DFT results

## Al2Ti (space group Cmmm), interstitial Ti, with the a axis shorter than b
RPBE results
remark: the same calculation in r2SCAN missed its lab check on diffusion in compounds; a lower path may exist; may not be converged with the cell's size
migration barrier along c: 1.34 eV
Q∥c (formation plus migration), stoichiometric crystal at 300 °C: 5.17 eV

## cubic HfN (space group Fm-3m), interstitial platinum (Pt<sub>i</sub>) diffusion
RPBE on r2SCAN geometries results
remark: not checked against measurements
3D migration barrier: 2.24 eV
solution energy at the highest saddle point, relative to bulk Pt: 10.38 eV
ΔE (true interstitial − most stable form, on a host atom's site): 1.77 eV
migration barrier for purely interstitial diffusion, without occupying a host lattice site: 0.47 eV

## diffusion of the interstitial H along the Σ5 (310)[001] symmetric tilt grain boundary in diamond-cubic Si, charge +1
HSE06 results
remark: not checked against measurements; no finite-size charge correction
E<sub>m</sub> along [001]: 0.82 eV
E<sub>m</sub> along [1-30]: 0.79 eV
minimum migration barrier over directions, relative to the bulk value: 0.29 eV

## bixbyite In<sub>2</sub>O<sub>3</sub>, interstitial chlorine (Cl<sub>i</sub>) diffusion, path: the lowest for long-range travel, charge +1
PBEsol results
remark: not checked against measurements
barrier height for migration: 1.13 eV

## cubic Al<sub>2</sub>Ca (space group Fd-3m), calcium vacancy (V<sub>Ca</sub>)
PBEsol results
remark: the same calculation in r2SCAN missed its lab check on diffusion in compounds
barrier height for migration: 0.66 eV
E<sub>a</sub> of diffusion including the defect formation energy, stoichiometric compound at 300 °C: 2.34 eV

## Ta (space group P42/mnm), Ru migration by the interstitial mechanism
r2SCAN results
remark: not checked against measurements; activation energies built on it missed their lab check
E<sub>m</sub> along [001]: 1.35 eV
3D migration barrier: 1.38 eV

## β-Ga<sub>2</sub>O<sub>3</sub>, migration of the Hf<sub>Ga</sub>–V<sub>Ga</sub> pair, path: the lowest for long-range travel along one line, charge -2
HSE06 results
remark: depends on the cell's size; not checked against measurements
barrier height for migration: 2.57 eV
pressure derivative of the migration barrier, dE_m/dP: 2.1 Å³
strain derivative of the migration barrier for biaxial strain in the (001) plane (tensile positive): 110 meV/%
slope of the hopping barrier versus tensile strain for uniaxial loading along [100]: 97 meV/%

## diffusion of the Sc self-interstitial in bulk L12 Al3Sc
PBEsol results
remark: not checked against measurements; the defect's lowest form includes an antisite, and might come apart; a path might leave an antisite behind
migration energy (E<sub>m</sub>): 0.82 eV